First-principles data

With DFT-LDA, we obtain for a neutral fluorine vacancy in hexagonal BiSF in P6<sub>3</sub>mc (24-atom supercell, referenced to the pure elements) (remark: doubtful: it includes the strain energy of another functional's geometry) an energy of formation of 4.12 eV.
With PBEsol+SOC, we obtain for a vanadium atom occupying an aluminum lattice site in CsCl-type NiAl (sublattice concentration 1/16) a N(E) within ~0.4 eV of E<sub>F</sub> of 0.542 states/eV per atom, a net spin magnetic moment per cell of 1.122 μB, a largest local spin magnetic moment μ<sub>spin</sub> of 0.568 μB and a maximum on-site orbital magnetic moment (absolute value) of 0.011 μB.